When GaAl3N4 (Cm) (-0.5% biaxial strain in the (001) plane) is calculated with DFT-PBEsol, the cell volume per atom is 10.6 Å3/atom.
We ran DFT-PBE on SrCu2B2O6 (#140) (remark: not the ground state) and found that its maximum spin magnetic moment on a single atom is 0.019 Bohr magnetons.
When TiSiC2 (#156) is calculated with DFT-PBEsol, the B0 is 192 GPa.
When BaSi6N8 (Imm2) (+5.4% shear strain between [001] and [010]) is calculated with HSE06@PBE, the theoretical band gap Eg is 4.57 eV.
When GeSiO4 (#65) (under uniaxial strain of +1% in the [010] direction) is calculated with optB88-vdW, the lowest zone-center optical phonon frequency (negative if imaginary) is 188.9 1/cm.
When YAlO3 (#155) (under uniaxial strain of -2% in the [0001] direction) is calculated with MACE-MPA-0+D3(BJ) (machine-learned potential), the strain energy is 2.439 meV per atom and the stress along the uniaxial loading direction (positive for tension) is -3.320 GPa.
When defect stannite ZnIn2Se4 is calculated with PBE+D3(BJ) (remark: doubtful: it includes the strain energy of another functional's geometry), the formation enthalpy is -0.56 eV per atom.
When Sb2IrAlO6 (#25) is calculated with revTPSS, the theoretical band gap Eg is 0.00 eV.
We ran DFT-PBE on TiNb2N3 (#12) (-2.4% isotropic strain within the (001) plane) and found that its theoretical band gap Eg is 0.00 eV.
When ScAlNb2O8 (Cm) (on the lattice of LuAlNb2O8) is calculated with DFT-PBE (remark: doubtful), the harmonic mean of the directional hole effective masses is 5.185 m0.
We ran DFT-PBEsol on NiAs-type CrAs and found that its lattice parameter a is 3.584 Å, its cell parameter along the c axis is 5.534 Å, its ρ_calc is 6.845 g/cc and its average nearest-neighbour interatomic distance is 2.489 Å. When CrAs (B31 (MnP type), Pnma) is measured, the density is 6.81 g/cm³.
We ran HSE06@PBE on Cd2Ta2O7 (#227) (shear strain of +4.5% between the [001] and [110] directions) and found that its theoretical band gap Eg is 3.58 eV. When unstrained Cd2Ta2O7 (Fd-3m) is measured, the band gap is 3.35 eV.